Simulation summary

We ran DFT (r2SCAN) on FeNbO6Pb2 (Fm-3m) (remark: not the ground state) and found that its average volume per atom is 12.8 Å3/atom.

When Ag4Au3Mg2 (C2/m) is calculated with DFT (PBEsol), the average volume per atom is 16.9 Å3/atom.